DFT results

We ran rev-vdW-DF2 on Ga2(C3H7S)6 in the solid state, C3H7S being SMILES CC(C)[S-] (molecular crystal, space group P-1, 1 formula unit per primitive cell, hypothetical, built from the Al analogue's crystal structure with Al swapped out, one ordered configuration of a disordered crystal) and found that its wavenumber of the lowest-lying optical phonon at the Brillouin zone center is 35 cm-1.
We ran rev-vdW-DF2 on solid Pd(C9H5F5NO)2 (C9H5F5NO has SMILES [O-]C(=Cc1ccccn1)C(F)(F)C(F)(F)F) (molecular crystal, space group P21/c, 2 formula units per primitive cell) and found that its wavenumber of the lowest-lying optical phonon at the Brillouin zone center is 25 cm-1.